Calculated properties

tetragonal (P42/nmc) HfO2 with Ge on 25% of the cation sites, stress-free, one quasi-random Hf24Ge8O64 cell by r2SCAN+rVV10 (remark: the tetragonal cell is distorted, and is tetragonal only on average) -> CN_eff(Ge) 4.8, average bond length of Ge 1.853 angstrom, CN_eff(Hf) 6.2, average bond length of Hf 2.105 angstrom, CN_eff(O) 2.7, average bond length of O 2.014 angstrom
monoclinic ZrO<sub>2</sub> (P21/c) alloyed with Ge at 6.25% of the metal sites, clamped to the polar phase's (001) plane at -3% biaxial strain, in its own lowest orientation, one quasi-random Zr30Ge2O64 cell by r2SCAN+rVV10 -> CN_eff(Ge) 5.7, average bond length of Ge 1.911 angstrom, CN_eff(Zr) 6.5, average bond length of Zr 2.113 angstrom, CN_eff(O) 3.2, average bond length of O 2.096 angstrom
Ge-substituted rutile TiO<sub>2</sub> (1 Ge_Ti per 8-f.u. cell), (110) film clamped to the lattice of RuO2, space group Cm by r2SCAN+rVV10 (remark: not checked against measurements; for one orientation of the dopants) -> CN_eff(Ge) 6, maximum displacement of germanium atoms from their ideal sites 0.01 angstrom, maximum displacement of oxygen atoms from their ideal sites 0.09 angstrom
germanium-doped Hf<sub>0.5</sub>Zr<sub>0.5</sub>O<sub>2</sub>, antipolar orthorhombic phase (Pbca), dopant concentration 6.25% of cation sites, clamped to the polar phase's (001) plane at 0% biaxial strain, in its own lowest orientation, one quasi-random Hf15Zr15Ge2O64 cell by r2SCAN+rVV10 -> CN_eff(Ge) 5.8, average bond length of Ge 1.950 angstrom, CN_eff(Hf) 6.8, average bond length of Hf 2.135 angstrom, CN_eff(Zr) 6.8, average bond length of Zr 2.148 angstrom